DFT results

Within rev-vdW-DF2, Mo(NMe2)4 adsorbed on TiN(111), with a full layer of O in the places of the next N (undissociated, 1.08 molecules/nm²) (remark: an idealized termination; a bond of the surface opens) is found to have a min. d(N–Ti), adsorbate N to surface Ti of 2.07 Å.